Simulation summary

With RPBE//rev-vdW-DF2, we obtain for the reaction AlH(dmap)* → AlH* + dmap* on Al-terminated θ-CuAl2(001) (dmap: 1-dimethylamino-2-propoxide) (remark: this method puts whole depositions too far uphill) a Δ_rE for separately adsorbed species of 0.31 eV.